DFT results

WAl3 intermetallic (space group Pmm2, no. 25), neutral W monovacancy, supercell of 32 atoms, under tungsten-rich conditions by hybrid DFT (HSE06) (remark: doubtful: it includes the strain energy of another functional's geometry) -> E_form 1.31 eV